Calculated properties

| Compound | Space group | Functional | Result |
|---|---|---|---|
| Tl2Mo4O13 | R3 | r2SCAN+U | K0 30 GPa |
| Be5Te4S | No. 4 | an optimally tuned hybrid with spin-orbit coupling | computed energy gap 3.37 eV |